Computed values

orthorhombic Sr3YS4 (Cmmm) was studied in r²SCAN+rVV10, where its CIE 1976 lightness equals 29, its color coordinate a* equals -1, its color parameter b* equals -16 and its C* (CIELAB color) equals 16.

Within r2SCAN, monoclinic Mg5Pd2In5 (C2/m) is found to have a CIE 1976 lightness of 90, a color coordinate a* of 0.00, a color parameter b* of 2 and a C* (CIELAB color) of 2.

Within r2SCAN, orthorhombic SrPdAu2Ge (Imm2) is found to have a CIE 1976 lightness of 80, a color coordinate a* of -3, a color parameter b* of 8 and a C* (CIELAB color) of 8.

cubic ZrAl3 was studied in r2SCAN, where its CIE 1976 lightness equals 73, its color coordinate a* equals 2, its color parameter b* equals -3 and its C* (CIELAB color) equals 4.

Within r2SCAN, ScZnSb2 (Cm) is found to have a CIE 1976 lightness of 80, a color coordinate a* of -1, a color parameter b* of 3 and a C* (CIELAB color) of 3.

Within r2SCAN, Ti2MnRu (Fm-3m) is found to have a CIE 1976 lightness of 78, a color coordinate a* of 0.00, a color parameter b* of -1 and a C* (CIELAB color) of 1.

Sc4SiSeS2 (P2/m) was studied in r2SCAN, where its CIE 1976 lightness equals 68, its color coordinate a* equals -4, its color parameter b* equals 7 and its C* (CIELAB color) equals 8.

Within r2SCAN, NiZn2 (P4/mmm) is found to have a CIE 1976 lightness of 79, a color coordinate a* of -1, a color parameter b* of 15 and a C* (CIELAB color) of 15.